κ-carbide Fe3AlC | LAK | density of states within about 0.2 eV of the Fermi level: 0.631 states/eV per atom | spin polarisation near the Fermi level: -52.73 % | largest spin moment on one atom: 2.226 μB
CsVBr3 (space group P63/mmc), +4.5% biaxial strain in the (10-10) plane, other dimensions held | SevenNet-l3i5 (machine-learned potential) (remark: not the ground state) | lowest optical phonon at the zone centre (negative if imaginary): 16.09 cm⁻¹
MnFeCo2Ni4 (space group Pmm2), +0.75% biaxial strain in the (001) plane | MEAM (force field) | energy relative to the unstrained cell: 0.967 meV/atom | mean in-plane stress, positive in tension: 1.812 GPa
AgCu7O4 (space group C2/m), +3% biaxial strain in the (001) plane | GGA-PBEsol | longest distance from O to its first shell of neighbours: 1.857 Å | strain normal to the (001) plane: -4.997 %
C15 HfNi2 (space group Fd-3m) | PET-OMat-S (machine-learned potential) (remark: without LO-TO splitting) | highest zone-center phonon frequency: 346 cm-1
Li2TaNbO6 (space group R-3, no. 148), +1% (0001) biaxial strain | HSE06@PBE | calculated smallest direct gap: 4.880 eV
B2 CoFe (space group Pm-3m, no. 221) | GGA-PBEsol (remark: without LO-TO splitting) | highest zone-center phonon frequency: 258 cm-1
Ni2CuSn (space group F-43m, no. 216), under an applied pressure of 4 GPa | GGA-PBEsol | density of states within about 0.2 eV of the Fermi level: 0.546 states/eV per atom | mean Fermi velocity: 6.208 10⁵ m/s
GePb3C3Sn (space group Pmm2, no. 25) | r²SCAN | formation energy: 1.05 eV/atom
WPtS2Se2 (space group C2/m, no. 12) | rVV10 | density of states within about 0.2 eV of the Fermi level: 0.482 states/eV per atom
La2ScAlO6 (space group R-3, no. 148), +1% (0001) biaxial strain | GGA-PBEsol | calculated band gap: 4.25 eV
TiVSi2 (space group Pmmm) | GGA-PBE (remark: without LO-TO splitting) | highest zone-center phonon frequency: 424 cm-1